Compound	Symmetry	Theory	Result
NbNiP2	P6_3/mmc	PBEsol	stiffness matrix element C33 388.1 GPa; stiffness matrix element C44 151.1 GPa; ν (Hill average) 0.257; longitudinal sound velocity vl (polycrystalline) 7.364 km/s; shear sound speed (polycrystalline) 4.214 km/s; Debye temperature (elastic) 582.3 K
Ag3Bi2CsRb2	R-3m	PBEsol	stiffness matrix element C33 31.81 GPa; stiffness matrix element C44 11.28 GPa; ν (Hill average) 0.282; longitudinal sound velocity vl (polycrystalline) 2.202 km/s; shear sound speed (polycrystalline) 1.214 km/s; Debye temperature (elastic) 123.8 K
CaSn2	R-3m	HSE06	stiffness matrix element C33 55.08 GPa; stiffness matrix element C44 28.69 GPa; ν (Hill average) 0.251
Hf4CN3	P-3m1	PBEsol	stiffness matrix element C33 580.4 GPa; stiffness matrix element C44 129.3 GPa; ν (Hill average) 0.239; longitudinal sound velocity vl (polycrystalline) 5.982 km/s; shear sound speed (polycrystalline) 3.505 km/s; Debye temperature (elastic) 510.5 K